Computed values

r²SCAN-D4//ωB97X-D3(BJ) gives the gas-phase dissociative ionization e⁻ + TaCl4(NEtMe) → TaCl4 + NEtMe⁺ (rearranged) + 2 e⁻ (remark: not checked against measurements) a thermodynamic energy threshold E_thr at 0 K of 8.52 eV.

r²SCAN+rVV10 predicts that a surface Ru atom (bonded to 9 Ru, and to S of the adsorbate; 0.1 Å above the adsorbate-free surface's top heavy atom; one of 2 alike) beside intact adsorbed H2S on clean Ru(0001) surface (adsorbed at a surface density of 0.99 × 10¹⁴ per cm²) (remark: at best metastable, as a reacted form is lower) has a shortest Ru–Ru bond length of 2.62 angstrom, a longest Ru-Ru bond distance of 2.77 angstrom and a r(Ru_surf–S_ads) of 2.32 angstrom.

ωB97M-V without VV10//ωB97X-D3(BJ) gives gaseous AlMe3(py) (name: trimethyl(pyridine)aluminium) (remark: not checked against measurements) an isotropic static electronic polarizability of 19.4 Å^3.

r²SCAN+rVV10 predicts that a vacuum-separated HfO₂ (112) slab containing 8 cation planes and constructed from the tetragonal structure (space group P42/nmc) (Miller indices referred to a 3.6 × 3.6 × 5.2 Å cell, 2 H₂O adsorbed per 36 Å² surface cell on each side) (remark: not checked against measurements; it may have no barrier to the lower form; only metastable) has an average cation Bader charge in cation layer 1 from the surface (averaged over both surfaces) of 2.68 e, an average cation Bader charge in cation layer 2 from the surface (averaged over both surfaces) of 2.65 e, an average cation Bader charge in cation layer 3 from the surface (averaged over both surfaces) of 2.68 e and an average cation Bader charge in cation layer 4 from the surface (averaged over both surfaces) of 2.67 e.

ωB97M-V//ωB97X-D3(BJ) gives ZrOCl⁺ formation from gas-phase ZrOCl₂ (e⁻ + ZrOCl₂ → ZrOCl⁺ + Cl + 2e⁻) (remark: not checked against measurements) a thermodynamic energy threshold E_thr at 0 K of 12.26 eV.

r2SCAN gives a Zn atom (bonded to 3 O; 3.19 Å from the defect) at interstitial H (charge +1; as a hydroxyl; nearest metals In at 2.5 Å, Ga at 2.7 Å, In at 2.7 Å, In at 2.8 Å and In at 3.1 Å) in amorphous InGaZnO_x (In/Ga/Zn molar ratio 2/1/1) (remark: not checked against measurements; a learned potential made the glass; without the cell's charged background, about 0.2 eV higher per unit of positive charge; with the core hole its sign may differ) an initial-state ΔBE(Zn 1s) vs. the Zn mean in the defect-free film of 0.49 eV and an initial-state Zn 1s core-level binding energy shift relative to the same atom in the defect-free structure of 0.06 eV.

r²SCAN+rVV10 gives a freestanding (011)-oriented Hf₀.₅Zr₀.₅O₂ thin film 12 cation layers thick, cut from the ferroelectric orthorhombic Pca2_1 phase (polar axis: c, ordering: alternate Hf and Zr planes, adsorbates per 37 Å²: 1 OH⁻ on positive face, 1 H⁺ on negative face) (remark: not checked against measurements) a cation layer 7 effective coordination number (layers numbered from the +P face) of 6.8, a cation layer 8 effective coordination number (layers numbered from the +P face) of 6.8, a cation layer 9 effective coordination number (layers numbered from the +P face) of 6.8, a cation layer 10 effective coordination number (layers numbered from the +P face) of 6.7, a cation layer 11 effective coordination number (layers numbered from the +P face) of 6.8 and a cation layer 12 effective coordination number (layers numbered from the +P face) of 5.3.

r²SCAN + T-matrix and Boltzmann transport gives Ge on Si's site in diamond cubic Si (Fd-3m) (neutral, 1e20 defects/cm³) (remark: this method missed its lab check) a mean phonon relaxation rate due to defect scattering at 1 THz of 0.074 ns⁻¹, a mean phonon relaxation rate due to defect scattering at 1.5 THz of 0.46 ns⁻¹, a mean phonon relaxation rate due to defect scattering at 2 THz of 2.0 ns⁻¹, a mean phonon relaxation rate due to defect scattering at 3 THz of 51 ns⁻¹, a mean phonon relaxation rate due to defect scattering at 4 THz of 90 ns⁻¹ and a mean phonon relaxation rate due to defect scattering at 6 THz of 44 ns⁻¹.

DD-PBE0 gives nitrogen substituting for oxygen in amorphous indium zinc oxide with In:Zn = 1:2 (on a fourfold O site with Zn (1.95, 2.03 Å) and In (2.12, 2.51 Å) neighbors in the pristine host, Fermi energy at the conduction band edge, with respect to ½N₂ and ½O₂) (remark: a learned potential made the glass; not checked against measurements, and a related check on crystals missed; one site in one model) a formation energy of the defect in the -1 charge state of 3.96 eV.

RPBE//rev-vdW-DF2 gives the Ir adatom on O-precovered Ir(111) (3.9 O/nm²) (surface cell area 1.03 nm²) (remark: the same calculation in rev-vdW-DF2 missed its lab check on clean surfaces) a formation energy referenced to solid Ir of 1.08 eV and an adsorption energy relative to that on the clean surface (positive = destabilized) of -0.64 eV.

a collision-limit estimate on ωB97M-V//PBE0-D3(BJ) with Lindemann falloff predicts that the gas-phase reaction NbF4 → NbF3 + F (remark: not checked against measurements; a ground state's spin is unsure) has a log10 of an upper bound on the rate constant in s⁻¹ at 300 °C, in 100 Pa of N₂ of -33.2.

transition-state theory on optB88-vdW//r²SCAN+rVV10 gives the reaction [C4H10O3P]* + Ru(PhEt)(Et-chd) → [C4H10O3P]Ru(PhEt)* + Et-chd (Ru(PhEt)(Et-chd) = (1-ethyl-1,4-cyclohexadiene)(ethylbenzene)ruthenium) at a full inhibitor layer of butylphosphonic acid (bound by BuPO3H2 → PC4H10O3* + ½ H2; 5.6 per nm²) on bare TiN(100) (1.78 nm² cell, gas at 10 Pa) (remark: not checked against measurements; from a constrained structure, not a true saddle; its electronic state is in doubt; the final products' energy is unknown; with estimated vibrations) a log10 of the net turnover frequency in s⁻¹ at 150 °C, neglecting competing reactions of -100.1, a log10 of the net turnover frequency in s⁻¹ at 250 °C, neglecting competing reactions of -81.3 and a log10 of the net turnover frequency in s⁻¹ at 350 °C, neglecting competing reactions of -68.4.